First-principles data

- NaLiTaNbO6 [R3, rhombohedral], 2/2 SL: DFT (PBE) (remark: doubtful) effective mass of electrons 1.20 m0